(110) MgZr2O5 surface in Cmcm by r2SCAN meta-GGA -> E_vac − E_VBM 6.8 eV
yttrium thiophosphate (YPS4) in I41/acd, (101)-oriented surface by r2SCAN meta-GGA -> E_vac − E_VBM 6.2 eV
(0001) AlSiS surface in R-3m by r2SCAN+rVV10 -> E_vac − E_VBM 4.8 eV
(10-11) CaAs2O6 surface in P-31m by r2SCAN meta-GGA -> E_vac − E_VBM 7.4 eV
(110) NaLiV2O6 surface in C2/c by r2SCAN meta-GGA -> E_vac − E_VBM 7.2 eV
silicon monotelluride (SiTe) in Cmc21, (010)-oriented surface by r2SCAN+rVV10 -> E_vac − E_VBM 4.7 eV
(110) inverse spinel NFO surface in P4122 by r2SCAN+U -> E_vac − E_VBM 5.5 eV
(130) BaYCuTe3 surface in Cmcm by r2SCAN+rVV10 -> E_vac − E_VBM 4.2 eV